| Compound | Symmetry | System | Functional | Remark | Result |
|---|---|---|---|---|---|
| wurtzite Zn0.67Mg0.33O with Li on 8.33% of the cation sites and compensating vacancies on 4.17% of the O sites | - | stress-free, one quasi-random Zn28Mg16Li4O46 cell, single domain | LDA | not checked against measurements | elastic stiffness coefficient c11 (Voigt notation) 181 GPa; elastic stiffness coefficient c12 (Voigt notation) 108 GPa; elastic stiffness coefficient c13 (Voigt notation) 96 GPa; elastic stiffness coefficient c33 (Voigt notation) 170 GPa; elastic stiffness coefficient c44 (Voigt notation) 38 GPa |
| bare MgO(100) | - | F atom (bonded to Si, and to Mg of the surface; one of 4 alike) of intact adsorbed SiF4, coverage 0.71 per nm² | HSE06 ΔSCF on r2SCAN+rVV10 geometries | not checked against measurements | F 1s XPS chemical shift referenced to the F atom bonded to Si in the free SiF4 molecule -3.45 eV |
| reaction Ti(HN(CH3)2)N* → TiN* + HN(CH3)2* on N/Ti-terminated TiN(100) | - | - | rev-vdW-DF2 | this method puts whole depositions too far uphill | ΔE_rxn (species adsorbed separately) 0.34 eV |
| reaction Co(CH3CH(CH2)CH3)Cl* → CoCl* + CH3CH(CH2)CH3* on Al/Co-terminated CoAl(110) | - | - | r2SCAN+rVV10//rev-vdW-DF2 | the same calculation in rev-vdW-DF2 missed its lab check; the energy of spin polarization is rev-vdW-DF2's; the program warned about an electronic state; may be too high, as its change with spin is borrowed; the slab's lower magnetic state isn't used | activation energy from the adsorbed reactant 0.48 eV |
| V_O with SH added, near the amorphous Al2O3/amorphous InGaZnO4 interface | - | 0.6 Å from interface 1 on the amorphous Al2O3 side | r2SCAN | one site in one model; shallow levels aren't counted; the passivant doesn't stay bonded at the defect; includes a wider rearrangement of the stack | preferred charge state for a Fermi level at the valence band top of amorphous InGaZnO4 4 e; equilibrium defect charge in the n-type limit, EF = EC of amorphous InGaZnO4 1 e |
| the gas-phase ion-pair formation e⁻ + MoF2Cl → MoF2⁺ + Cl⁻ + e⁻ | - | - | PBE0-D3(BJ)//ωB97X-D3(BJ) | not checked against measurements | thermochemical threshold Eth(0 K) 9.41 eV |
| Ga vacancy near the interface of Al2O3 on GaN(0001) | - | 0.8 Å into the GaN from interface 1, the Ga face, (0001), of GaN against Al2O3, at a site bonded to 3 N + 1 O, Fermi level at the VBM of GaN, against α-Ga | HISS | one site in one model; a hybrid's energy for a metal is a doubtful reference; not checked against measurements | ΔEf, charge state -1 8.98 eV |
| one vanadium atom on an unsupported, defect-free monolayer of 1T-PtSe2 | - | TS for passing through the sheet | r2SCAN+rVV10 | - | deformation energy, E_def, of the 2D sheet 2.22 eV |
| C-for-Se substitution in a freestanding 1T-phase HfSe2 monolayer | - | - | r2SCAN+rVV10 | depends on the cell's size; a carrier spreads over the cell; a lower bound, as the guest's own compounds aren't counted; not checked against measurements | E_form (neutral), Hf-rich, C from graphite 2.27 eV; E_form (neutral), Se-rich, C from graphite 4.47 eV |
| diamond-cubic Ge | - | F_i defect, -1 charge state, 1 × 10²⁰ defects per cm³, excluding phonon scattering by free carriers | r2SCAN + T-matrix and Boltzmann transport | this method missed its lab check on dopants that give free carriers | kL (T = 300 K, boundary scattering length 20 nm) 7.54 W/m·K; kL (T = 300 K, boundary scattering length 100 nm) 15.6 W/m·K; kL (T = 300 K, boundary scattering length 1000 nm) 28.4 W/m·K |
| ZB InP | - | O_i defect, in the most stable geometry along its diffusion pathway | PBEsol | the same calculation in r2SCAN missed its lab check | relaxation volume in charge state 0 13.4 Å3 |
| free-standing (100) slab of polar orthorhombic (Pca21) Hf0.5Zr0.5O2 with 6 cation layers | - | polarization along the c axis, alternating Hf/Zr layers, coverage of 1 H2O per 26 Å² on each surface | r2SCAN on r2SCAN+rVV10 geometries | the same calculation in r2SCAN+rVV10 missed its lab check | surface energy per unit area (mean of both faces, relative to the crystal and free H2O at 0 K) 0.4 J/m2; binding energy per adsorbed H2O relative to the pristine film (negative for favorable binding) -1.900 eV |
| removal of the CH3C(CH2)(CH3)N ligand from adsorbed Mo(CH3C(CH2)(CH3)N) on Mo(110) to form Mo* + CH3C(CH2)(CH3)N* | - | - | optB88-vdW//rev-vdW-DF2 | this method puts whole depositions too far uphill | ΔE_rxn (species adsorbed separately) -0.21 eV |
| alpha-quartz SiO2 | P3221 | Al on Si's site next to S on O's site, charge 0, C1 symmetry | PBEsol at r2SCAN's lattice | - | mean separation of the defect's aluminum atom from 3 neighbouring oxygen atoms 1.715 Å |
| AcOH/Ti(0001) (clean surface) | - | coverage 0.84 per nm², reacted: split into C2H3O (on Ti) and OH (on Ti), 1 C-O bond opened | vdW-DF2 | the same calculation in r2SCAN+rVV10 missed its lab check; other products may be lower | energy change on reactive adsorption of the gas-phase molecule (negative if exothermic) -5.66 eV |
| SiH3OH* dissociation to SiH3* + OH* over the Ru/Si-terminated CsCl-type RuSi(110) slab | - | - | r2SCAN+rVV10//rev-vdW-DF2 | the same calculation in rev-vdW-DF2 missed its lab check; it probably has a faster way to split | activation energy from the adsorbed reactant 1.02 eV; TS energy vs. gas-phase reactant -0.98 eV |
| CH2N on the Si-terminated PtSi(011) surface (axes b < a < c) | - | - | rev-vdW-DF2 | - | minimum adsorbate–surface N–Si distance 1.73 Å; largest C-H bond length inside the adsorbate 1.11 Å; r(C–N) within the adsorbate 1.27 Å |
| amorphous In-Ga mixed oxide with a molar In-to-Ga ratio of 3:1 | - | In atom (bonded to 6 O; 3.64 Å from the defect) at an O vacancy holding two H (charge +2; as one H on metal and a hydroxyl; the missing O was bonded to 1 In and 2 Ga; nearest metals In at 1.8 Å, Ga at 1.8 Å, Ga at 2.7 Å, Ga at 2.9 Å and Ga at 3.5 Å) | LAK on r2SCAN geometries | such values missed their lab check, which had only other elements; a learned potential made the glass | QCC C_Q for In-115 219 MHz |
| gas-phase ligand-exchange reaction SiH(CH3)3 + SiH2Cl2 → SiHCl(CH3)2 + SiH2ClCH3 | - | - | ωB97M-V//ωB97X-D3(BJ) | not checked against measurements | ΔH‡(298 K) relative to separated reactants on the singlet surface 217.9 kJ/mol |
| bare Ru(0001) versus amorphous HfO2 with 6.7 OH per nm² | - | initial uptake of (cyclopentadienyl)tris(dimethylamido)hafnium after the inhibitor butanal (100 Pa; a layer with a one-molecule gap in each cell wherever it stays), precursor at 10 Pa | transition-state theory on r2SCAN+rVV10 (no better than guessing on published processes) | this method missed its lab check on sticking probabilities; first steps on ideal surfaces, not a film's selectivity; one patch of a glass that a learned potential made; this approach missed its lab check on selectivity; uptake on HfO2 is rough; uptake on Ru(0001) may be too high | lg of the substrate-to-substrate uptake rate ratio, Ru(0001) divided by HfO2, T = 150 °C -3.3; lg of the substrate-to-substrate uptake rate ratio, Ru(0001) divided by HfO2, T = 250 °C -4.7; lg of the substrate-to-substrate uptake rate ratio, Ru(0001) divided by HfO2, T = 350 °C -5.7 |
| aqueous cleavage of the Ge-Ge bond of GeH2(GeH3)-GeH3 (a cluster model of germanium) by HO2⁻ (keeping its O-O bond) | - | 3 additional explicit water molecules, 1 M etchant, direct pathway without adduct formation | LC-ωPBE-D3(BJ)/SMD//B3LYP-D4 | this method missed its lab check; ωB97M-V's barriers for Ge and SiGe are far above those from measured etch rates | maximum Gibbs energy rise from the reactants or any minimum to a later transition state at 25 °C 115.6 kJ/mol; log10 k (Eyring, per bond, k in s⁻¹, 25 °C, 1 M etchant) -7.5 |
| electron-induced heterolytic dissociation Si(SiH3)3 → Si(SiH3)2⁻ + SiH3⁺ in the gas phase | - | - | ωB97M-V//ωB97X-D3(BJ) | not checked against measurements | thermochemical threshold Eth(0 K) 8.56 eV |
| decomposition of surface-bound CH2C(C)OH to surface-bound CHC(C)OH and hydrogen adatom on Cu(111) | - | - | r2SCAN+rVV10//rev-vdW-DF2 | the same calculation in rev-vdW-DF2 missed its lab check | activation energy from the adsorbed reactant 1.20 eV |
| gaseous C3F6 | - | name: hexafluoropropene | binary-encounter-Bethe (BEB) theory on Hartree-Fock orbitals with an ωB97M-V threshold | not checked against measurements | total electron-impact ionization cross section at 100 eV 9.44 Å²; total electron-impact ionization cross section at 200 eV 8.94 Å²; total electron-impact ionization cross section at 500 eV 6.05 Å²; total electron-impact ionization cross section at 1000 eV 3.89 Å² |